Computed values

At the scattering in proportion to the density of states in r2SCAN level, FeSi-type OsSi (temperature: 300, doping: 20) shows a thermopower at room temperature for electron doping of 10²⁰ cm⁻³ in the DOS scattering model of -356 uV/K and a p-type Seebeck coefficient S (10²⁰ cm⁻³, 300 K, DOS-proportional scattering) of 215 uV/K.
At the scattering in proportion to the density of states in r2SCAN with spin-orbit coupling level, rhombohedral ordered BaHf0.25Ti0.75O3 (space group #160) (temperature: 300, doping: 20) shows a thermopower at room temperature for electron doping of 10²⁰ cm⁻³ in the DOS scattering model of -162 uV/K and a p-type Seebeck coefficient S (10²⁰ cm⁻³, 300 K, DOS-proportional scattering) of 290 uV/K.
At the scattering in proportion to the density of states in r2SCAN with spin-orbit coupling level, cubic Ir2TaLi (space group #225) (temperature: 300, doping: 20) shows a thermopower at room temperature for electron doping of 10²⁰ cm⁻³ in the DOS scattering model of -2 uV/K and a p-type Seebeck coefficient S (10²⁰ cm⁻³, 300 K, DOS-proportional scattering) of 47 uV/K.
According to scattering in proportion to the density of states in r2SCAN, orthorhombic ZnBa2As2 (space group #72) (temperature: 300, doping: 20) has a thermopower at room temperature for electron doping of 10²⁰ cm⁻³ in the DOS scattering model of -25 uV/K and a p-type Seebeck coefficient S (10²⁰ cm⁻³, 300 K, DOS-proportional scattering) of 203 uV/K.
According to scattering in proportion to the density of states in r2SCAN, monoclinic SnCs (space group #15) (temperature: 300, doping: 20) has a thermopower at room temperature for electron doping of 10²⁰ cm⁻³ in the DOS scattering model of -47 uV/K and a p-type Seebeck coefficient S (10²⁰ cm⁻³, 300 K, DOS-proportional scattering) of 211 uV/K.
At the scattering in proportion to the density of states in r2SCAN with spin-orbit coupling level, tetragonal SnCdTl2Se4 (space group #121) (temperature: 300, doping: 20) shows a thermopower at room temperature for electron doping of 10²⁰ cm⁻³ in the DOS scattering model of -46 uV/K and a p-type Seebeck coefficient S (10²⁰ cm⁻³, 300 K, DOS-proportional scattering) of 48 uV/K.
At the scattering in proportion to the density of states in r2SCAN with spin-orbit coupling level, rhombohedral Sn3Cs4Br12 (space group #166) (temperature: 300, doping: 20) shows a thermopower at room temperature for electron doping of 10²⁰ cm⁻³ in the DOS scattering model of -95 uV/K and a p-type Seebeck coefficient S (10²⁰ cm⁻³, 300 K, DOS-proportional scattering) of 177 uV/K.